First-principles data

We ran PBE0 on CaY2O4 (calcium yttrium oxide) (Pnma) and found that its magnetization M is 0.00 μ_B/atom.